DFT results

compound & symmetry & system & expt. & theory & remark & result \\
\hline
CdSn$_2$GeO$_4$ & Cm & - & - & rev-vdW-DF2 & - & density 5.722 g/cm³; mean distance to the nearest neighbour 2.103 Å; lattice constant a 5.534 Å; lattice constant b 5.497 Å; lattice constant c 9.591 Å; β of the conventional cell 104.6 ° \\
LiSbO$_2$ & P4mm & [110] axis strained uniaxially by +1.6% & - & vdW-DF-cx & doubtful: it relaxed to a cell whose proportions differ from the given one's by over 8% & volume 14 Å³ per atom \\
WMo & Cmmm & +3% biaxial strain in the (010) plane & - & r²SCAN & - & calculated band gap 0.0 eV \\
RuPtGeSi & P2$_1$ & -1.5% equibiaxial strain in (010) & - & PET-OMat-S (machine-learned potential) & - & volume 14 Å³ per atom \\
CdZnTe$_2$ & P3m1 & -1.5% equibiaxial strain in (0001) & - & HSE06 & - & calculated band gap 1.7 eV \\
Nb$_2$O$_5$ (niobium pentoxide) & Pbam & - & Nb2O5 (orthorhombic, Pbam): band gap 3.5 eV & PBE0@PBE & - & calculated smallest direct gap 5.102 eV \\
K$_3$NaTe$_2$O$_6$ & P$\bar{3}$ & - & - & r²SCAN & - & formation energy -1.7 eV per atom \\
InScN$_2$ & P3m1 & - & - & PBEsol & - & volume 15 Å³ per atom \\
Pb2HfRuO6 & P4/mmm & - & - & HSE06 & - & net magnetic moment 0.2 μB per atom \\
Fe$_2$CoPd & R3m & - & - & PET-OMat-S (machine-learned potential) & - & elastic constant C11 221.9 GPa; elastic constant C12 132.8 GPa; elastic constant C13 129.3 GPa; elastic constant C33 267.1 GPa; elastic constant C44 -82.99 GPa \\
beta-lithium gallate & - & - & - & PBEsol & - & formation energy -2.1 eV per atom \\
Cd2SeTe & R3m & +2% biaxial strain in the (0001) plane, other dimensions held & - & PBE & - & energy relative to the unstrained cell 7.117 meV/atom; mean in-plane stress, positive in tension 1.652 GPa \\
RbCuScN2 & P-4m2 & - & - & PET-OMat-S (machine-learned potential) & - & bulk modulus 53 GPa \\
BaPbSO6 & F-43m & - & - & PBE & doubtful & lowest optical phonon at the zone centre (negative if imaginary) 26.34 cm⁻¹ \\
Ga4Al3P7 & R3m & - & - & PBEsol & - & density 3.375 g/cm³; mean distance to the nearest neighbour 2.359 Å; lattice constant a 3.856 Å; lattice constant c 66.09 Å; mean distance from the P site to its 4 nearest neighbours 2.361 Å \\
Sr$_7$CaZr$_8$O$_{24}$ & Pm$\bar{3}$m & - & - & PBE & - & lattice constant a 8.341 Å; density 5.058 g/cm³; mean distance to the nearest neighbour 2.256 Å \\
bridgmanite (MgSiO3) & Pnma & - & formation enthalpy -1457 kJ/mol (Mg-perovskite, 298 K) & SevenNet-0 (machine-learned potential) & - & formation energy -2.6 eV per atom \\
PbHgSe$_2$ & - & two-dimensional structure & - & LDA & doubtful & electron affinity 5.3 eV \\
LiSrN & P4$_2$/mmc & - & - & PBE & - & formation energy -0.5 eV per atom \\
ScInBi2O6 & R3 & +6.75% shear strain between [0001] and [11-20] & - & HSE03 & - & calculated band gap 3.9 eV \\
NbS2 & - & sheet & - & PBE & - & lattice constant a 3.343 Å; mean distance to the nearest neighbour 2.482 Å; height between the outermost atoms 3.122 Å; shortest distance from S to its first shell of neighbours 2.482 Å; longest distance from S to its first shell of neighbours 2.482 Å \\
rhombohedral RbLaS2 & R-3m & +1.6% uniaxial strain along [0001] & unstrained RbLaS2 (α-NaFeO2 type, R-3m): a = 4.292, c = 22.89 Å (X-ray diffraction) & PBEsol & - & lattice constant a 4.251 Å; lattice constant c 23.00 Å; density 3.994 g/cm³; mean distance to the nearest neighbour 3.008 Å; shortest distance from Rb to its first shell of neighbours 3.372 Å; longest distance from Rb to its first shell of neighbours 3.372 Å \\
PbSi$_5$C$_6$ & P3m1 & - & - & PBE & doubtful: it includes the strain energy of another functional's geometry & formation energy 0.2 eV per atom \\
Ge5Si3 & Pmm2 & -1.5% uniaxial strain along [100] & - & vdW-DF-cx & - & calculated smallest direct gap 0.436 eV \\